Crystal, System, Method, Remark, log₁₀ of the upper-bound high-pressure-limit rate coefficient in s⁻¹ at 200 °C, log₁₀ of the upper-bound high-pressure-limit rate coefficient in s⁻¹ at 300 °C, log₁₀ of the upper-bound high-pressure-limit rate coefficient in s⁻¹ at 400 °C
gas-phase reaction Zr(SiH3)4 → Zr(SiH3)3 + SiH3, -, a collision-limit estimate on ωB97M-V//PBE0-D3(BJ), not checked against measurements, -6.7, -2.4, 0.6
the gas-phase reaction SnH2(NCMe) → SnH2 + MeCN, NCMe: acetonitrile, a collision-limit estimate on ωB97M(2)//PBE0-D3(BJ), not checked against measurements, 9.8, 11.0, 11.7
gas-phase reaction GaCpCl2 → GaCpCl + Cl, -, a collision-limit estimate on r2SCAN-D4//PBE0-D3(BJ), not checked against measurements, -27.3, -19.5, -14.1
the gas-phase reaction PHMe2 → PMe2 + H, -, a collision-limit estimate on PBE0-D3(BJ), not checked against measurements, -18.7, -12.5, -8.2
the gas-phase reaction Hf(NEt2)(OMe)3 → Hf(OMe)3 + NEt2, -, a collision-limit estimate on ωB97M(2)//PBE0-D3(BJ), not checked against measurements, -20.4, -13.1, -7.9
the gas-phase reaction SnMeCl3 → SnCl3 + Me, -, a collision-limit estimate on CCSD(T)//PBE0-D3(BJ), not checked against measurements, -13.6, -8.1, -4.1
gas-phase reaction VCl3(OEt) → VCl3 + OEt, -, a collision-limit estimate on PBE0-D3(BJ), not checked against measurements, -13.8, -7.9, -3.8
gas-phase reaction Ti(NMe2)3(OH) → Ti(NMe2)2(OH) + NMe2, -, a collision-limit estimate on ωB97M(2)//PBE0-D3(BJ), not checked against measurements, -16.5, -10.2, -5.7